Calculated properties

compound & space group & case & experimental value & method & remark & electron affinity [eV] \\
\hline
ordered HgS$_{0.5}$Te$_{0.5}$ & P3m1, trigonal & (11$\bar{2}$0)-oriented surface, slab thickness = 8.8 Å & - & GGA-PBE & - & 4.32 \\
VCrO$_2$Cl$_2$ & Pmm2, orthorhombic & sheet, 2-layer slab & - & LDA+U & doubtful & 5.53 \\
LuTlAsCl & R3m, rhombohedral & sheet, 2-layer slab & - & LDA & doubtful & 4.22 \\
KO$_3$Br & - & (11-20) film, thickness ≈ 12 Å, S substituted for the outermost O & - & GGA-PBEsol & - & 3.30 \\
Si2CGe & Pmn21 & (100) surface, 8.6 Å film & - & LDA & - & 4.61 \\
ordered GaSe$_{0.5}$S$_{0.5}$ & P3m1, trigonal & sheet, 1-layer slab & - & LDA & doubtful & 3.67 \\
zinc-blende cadmium sulfide & - & (1 1 0)-oriented surface, slab thickness = 12.4 Å & CdS (P63mc): electron affinity 4.5 eV (approximate value) & WC & - & 4.30 \\
ordered Sn$_{0.25}$Ge$_{0.75}$ & R3m, rhombohedral & (11$\bar{2}$0)-oriented surface, H-capped slab of thickness 10.6 Å & - & RPBE & - & 3.90 \\
AlCu$_2$InO$_4$ & P$\bar{3}$m1, trigonal & (11$\bar{2}$0)-oriented surface, slab thickness = 6.2 Å & - & r²SCAN & - & 3.94 \\
InAs (indium arsenide) & - & (110) film, thickness ≈ 11 Å, Sb substituted for the outermost As & - & GGA-PBE & - & 4.00 \\
LiOH & - & neutral H vacancy in a sheet, 24-atom cell & - & revPBE & doubtful & 4.19 \\
BiSbSeTe$_2$ & P2$_1$/m, monoclinic & sheet, 1-layer slab & - & r2SCAN+rVV10 & - & 4.38 \\
Pb$_5$SSe$_2$Te$_2$ & R3m, rhombohedral & (11$\bar{2}$0)-oriented surface, slab thickness = 4.4 Å & - & GGA-PBEsol & - & 3.41 \\
ordered InTe$_{0.5}$Se$_{0.5}$ & Cm, monoclinic & sheet, 1-layer slab & - & r2SCAN+D3(BJ) & doubtful & 4.00 \\
B$_2$NP & R3m, rhombohedral & (11$\bar{2}$0)-oriented surface, slab thickness = 10.2 Å & - & MS2 & - & 4.69 \\
Cd3MgZn2O6 & P31m & (10-10) surface, 10.1 Å film & - & r2SCAN+D4 & - & 4.62 \\
anatase-type zirconia & - & (1 0 0)-oriented surface, slab thickness = 6.0 Å & ZrO2 (phase not stated): electron affinity 2.5 eV & GGA-PBE & - & 2.91 \\
ordered Ge$_{0.75}$Si$_{0.25}$ & Imm2, orthorhombic & (0 1 0)-oriented surface, H-capped slab of thickness 19.6 Å & - & GGA-PBEsol & - & 3.93 \\
Al2PAs & P3m1 & (11-20) surface, 9.9 Å film & - & PBE+D3 & - & 3.75 \\
GeCrTe3 & R-3 & sheet, 1 layer & - & PBE+D3(BJ) & - & 4.59 \\
SnSi$_2$Ge$_3$ & Imm2, orthorhombic & (0 1 0)-oriented surface, H-capped slab of thickness 12.1 Å & - & LAK & - & 3.21 \\
InN (indium nitride) & - & (10$\bar{1}$0)-oriented surface, slab thickness = 15.3 Å & InN (P63mc): electron affinity 5.8 eV (approximate) & GGA-PBE & - & 4.74 \\
w-BN & P63mc & (10-10) surface, 11.0 Å film & BN (cubic, F-43m): electron affinity -0.3 eV & GGA-PBE & - & 2.59 \\
ordered Mg$_{0.75}$Zn$_{0.25}$O & P4/mmm, tetragonal & (1 1 0)-oriented surface, slab thickness = 8.5 Å & - & HSEsol & - & 1.78 \\